Simulation summary

NaNbO2F2 (P21/c) / r2SCAN / distance to the next valence band 0.00 eV
intermetallic YPdCuGa₂ (I4̄m2, #119) / r2SCAN / mean Bader charge (Y) 1.76 e / mean Bader charge (Pd) -0.93 e / mean Bader charge (Cu) -0.33 e / mean Bader charge (Ga) -0.24 e
intermetallic NbMo₂Fe₉ (R3̄m, #166) / r2SCAN / nearest neighbours (Fe–Fe) 2.38 Å / nearest neighbours (Mo–Fe) 2.75 Å / nearest neighbours (Nb–Fe) 2.77 Å
RbLi2(BH4)3 (P6222) / HSE06 / computed band gap 7.64 eV
Sr4ScTi3O12 (Im-3m) / r2SCAN / states at the Fermi level 0.28 per eV per atom
Ba(OH)Br (barium hydroxide bromide) (P6₃mc, #186) / r2SCAN / field gradient Vzz (Ba) 10.0 ×10²¹ V/m² / field gradient's asymmetry (Ba) 0.00 / quadrupole coupling size (Ba) 57.1 MHz / highest NQR line (Ba) 28.5 MHz / field gradient Vzz (O) 12.9 ×10²¹ V/m² / field gradient's asymmetry (O) 0.00
intermetallic BaSr₂Cu₂ (P4/mbm, #127) / r2SCAN / mean Bader basin volume (Ba) 41.5 Å³ / mean Bader basin volume (Sr) 25.4 Å³ / mean Bader basin volume (Cu) 36.5 Å³
intermetallic ScHfCoRh (F4̄3m, #216) / r2SCAN / absorption of a small sphere in water (400 to 700 nm) 14 μm²/μm³ / absorption of a small sphere in water (700 to 1350 nm) 7.5 μm²/μm³
yttrium copper boride (Y₂CuB₂) (Cmmm, #65) / r2SCAN / field gradient Vzz (B) -1.23 ×10²¹ V/m² / field gradient's asymmetry (B) 0.07 / quadrupole coupling size (B) 1.21 MHz / highest NQR line (B) 0.604 MHz
RhCu5Al6 (Cmmm) / r2SCAN / resistivity times mean free path along worst axis 19.7 ×10⁻¹⁶ Ω m²
intermetallic Mg₃WPt₁₂ (P4/mmm, #123) / r2SCAN / volume 15.2 Å³/atom
palladium indium silicide (Pd₂InSi) (Pmmn, #59) / r2SCAN / volume 17.4 Å³/atom